tetragonal KMnSe$_2$ [I-4m2] by DFT-PBEsol -> lowest zone-centre optic mode frequency (negative when imaginary) 76.13 cm^-1
orthorhombic MoPt [Pmma], -1.6% biaxial strain in the (010) plane by DFT-r2SCAN -> lowest zone-centre optic mode frequency (negative when imaginary) 96.82 cm^-1
Ca2Au3Si [R-3m] by DFT-HSE06 -> lowest zone-centre optic mode frequency (negative when imaginary) 30.55 cm^-1
cubic TiV$_2$Cu [F-43m] by SevenNet-0 (machine-learned potential) -> lowest zone-centre optic mode frequency (negative when imaginary) 142.6 cm^-1
tetragonal Rb$_2$NiBr$_5$ [I4mm], on the lattice of Cs2NiBr5 by SevenNet-l3i5 (machine-learned potential) -> lowest zone-centre optic mode frequency (negative when imaginary) 22.43 cm^-1
trigonal MoPt$_2$Au$_2$ [P-3m1], +1% uniaxial strain along [1-100] by DFT-r2SCAN -> lowest zone-centre optic mode frequency (negative when imaginary) 25.89 cm^-1
HgBeZn2S2Se2 [P2, No. 3] by DFT-PBEsol -> lowest zone-centre optic mode frequency (negative when imaginary) 46.87 cm^-1
cubic MgScRhSn [F-43m] by HISS -> lowest zone-centre optic mode frequency (negative when imaginary) 26.11 cm^-1
hexagonal ScLu$_3$Zr$_2$ [P-62m] by DFT-r2SCAN -> lowest zone-centre optic mode frequency (negative when imaginary) 77.81 cm^-1
trigonal Al$_3$P$_2$Sb [P3m1], -0.8% uniaxial strain along [11-20] by DFT-r2SCAN -> lowest zone-centre optic mode frequency (negative when imaginary) 66.08 cm^-1, average lattice thermal conductivity at 300 K 34.17 W/(m·K), κ$_L$ perpendicular to c at 300 K 41.90 W/(m·K), lattice contribution to the c-axis thermal conductivity at 300 K 18.71 W/(m·K), average lattice thermal conductivity of the isotopically pure crystal at 300 K 34.67 W/(m·K)
Cu4Bi [I4/m] by DFT-r2SCAN -> lowest zone-centre optic mode frequency (negative when imaginary) 85.07 cm^-1
triclinic NiTeSe$_4$ [P-1], on the lattice of PtTeSe4 by rVV10 -> lowest zone-centre optic mode frequency (negative when imaginary) 60.04 cm^-1
rhombohedral Cd$_2$Hg$_3$Se$_5$ [R3m] by Stillinger-Weber (force field) -> lowest zone-centre optic mode frequency (negative when imaginary) 29.60 cm^-1
tetragonal La$_2$Co$_2$AlSi [P4mm] by HISS -> lowest zone-centre optic mode frequency (negative when imaginary) 101.7 cm^-1
orthorhombic Sc$_2$Pd$_2$LiAu [Amm2] by PET-MAD-S 1.6 (machine-learned potential) -> lowest zone-centre optic mode frequency (negative when imaginary) 38.32 cm^-1
trigonal Pd$_2$AuInSn [P3m1] by MACE-MPA-0 (machine-learned potential) -> lowest zone-centre optic mode frequency (negative when imaginary) 49.32 cm^-1